Computed values

DFT-HSE06 run on AgCdGaTe2Se [No. 9], -3% biaxial strain parallel to (100) finished: longest distance from Cd to its first shell of neighbours = 2.837 Å, strain normal to the (100) plane = 2.553 %
DFT-HSE06 run on Cd5S3Te2 [No. 44] finished: longest distance from Cd to its first shell of neighbours = 2.829 Å
r2SCAN+D3(BJ) run on Cd3Hg5O8 [No. 1], at 2 gigapascals finished: longest distance from Cd to its first shell of neighbours = 2.441 Å, change in volume = -2.229 %
DFT-HSE06 run on LiCdInSe3 [No. 8], +3% biaxial strain parallel to (010) finished: longest distance from Cd to its first shell of neighbours = 2.749 Å, strain normal to the (010) plane = -1.853 %
DFT-r2SCAN run on Rb2PbCd2Se4 [No. 12], at 2 gigapascals finished: longest distance from Cd to its first shell of neighbours = 2.782 Å, change in volume = -6.469 %
DFT-HSE06 run on Cd4MgHgSe4Te2 [No. 25], at 3 gigapascals finished: longest distance from Cd to its first shell of neighbours = 2.761 Å, change in volume = -5.582 %
DFT-r2SCAN run on CdZnTe2 [No. 33] finished: longest distance from Cd to its first shell of neighbours = 2.844 Å
DFT-r2SCAN run on Hg2Cd3Se4Te [Imm2], -1% biaxial strain in the (100) plane finished: longest distance from Cd to its first shell of neighbours = 2.802 Å, strain normal to the (100) plane = 1.024 %
DFT-HSE06 run on Cd3HgTe4 [Fmm2], +1.5% uniaxial strain along [110] finished: longest distance from Cd to its first shell of neighbours = 2.851 Å
DFT-HSE06 run on MgCd3O4 [No. 47] finished: longest distance from Cd to its first shell of neighbours = 2.430 Å
DFT-HSE06 run on Cu2ZnCdGa2S6 [No. 1] finished: longest distance from Cd to its first shell of neighbours = 2.590 Å
DFT-r2SCAN run on CdHgZn2Te4 [Cm], +1% biaxial strain in the (001) plane finished: longest distance from Cd to its first shell of neighbours = 2.839 Å, strain normal to the (001) plane = -1.047 %
DFT-r2SCAN run on Ag2CdZn3Ga2S8 [No. 1], uniaxial strain ε = -1.5% along [010] finished: longest distance from Cd to its first shell of neighbours = 2.537 Å, mean transverse strain = 0.490 %
DFT-r2SCAN run on SnCdSSe [No. 10], -2.4% biaxial strain parallel to (001) finished: longest distance from Cd to its first shell of neighbours = 2.837 Å, strain normal to the (001) plane = 2.435 %
DFT-HSE06 run on Pb4Cd2Se3Te3 [No. 8], at 3 gigapascals finished: longest distance from Cd to its first shell of neighbours = 3.084 Å, change in volume = -5.296 %
DFT-HSE06 run on Cd4Hg2SeTe5 [No. 8], at 3 gigapascals finished: longest distance from Cd to its first shell of neighbours = 2.808 Å, change in volume = -6.100 %
DFT-HSE06 run on CdBH5 [No. 15], -0.5% biaxial strain parallel to (001) finished: longest distance from Cd to its first shell of neighbours = 1.836 Å
DFT-r2SCAN run on Ag2Cd2InGa [No. 6], +2.4% biaxial strain parallel to (001) finished: longest distance from Cd to its first shell of neighbours = 3.492 Å, strain normal to the (001) plane = -1.905 %
DFT-r2SCAN run on CdSr2RhO5 [Immm], -1.5% biaxial strain in the (001) plane finished: longest distance from Cd to its first shell of neighbours = 2.917 Å, strain normal to the (001) plane = 0.809 %
DFT-HSE06 run on Cd2SnSe3S [No. 8], uniaxial strain ε = +2.4% along [001] finished: longest distance from Cd to its first shell of neighbours = 2.674 Å, mean transverse strain = -0.700 %
DFT-r2SCAN run on Cd4ZnSTeSe3 [No. 5], uniaxial strain ε = +1.6% along [010] finished: longest distance from Cd to its first shell of neighbours = 2.799 Å, mean transverse strain = -0.653 %
DFT-r2SCAN run on Cd2Hg4S3Se3 [No. 8], -0.8% biaxial strain parallel to (100) finished: longest distance from Cd to its first shell of neighbours = 2.650 Å, strain normal to the (100) plane = 1.218 %
DFT-r2SCAN run on Ca2Cd3Cu2 [No. 12], +1.6% biaxial strain parallel to (001) finished: longest distance from Cd to its first shell of neighbours = 3.452 Å, strain normal to the (001) plane = -1.527 %